Simulation summary

Ru5Ir3AgCu [P3m1] was studied in HSE06, where its D(E) averaged from about 0.4 eV below to about 0.4 eV above E_F equals 0.671 states/eV per atom, its near-E_F spin polarization equals -1.23 % and its highest spin magnetic moment among all atomic sites equals 1.492 μ_B. A neutral vacant Nb site in NbW4Mo5 [P4/mmm] (40-atom supercell) was studied in PBEsol, where its D(E) averaged from about 0.4 eV below to about 0.4 eV above E_F equals 0.627 states/eV per atom. Within MS0, NiAs-type titanium monosulphide is found to have a D(E) averaged from about 0.4 eV below to about 0.4 eV above E_F of 0.558 states/eV per atom. Within r²SCAN, a neutral vacant Si site (next to 4 Si, 4 Ta and 4 Ti) in TaTi2Si3 [P2/m] (36-atom supercell) is found to have a D(E) averaged from about 0.4 eV below to about 0.4 eV above E_F of 0.561 states/eV per atom.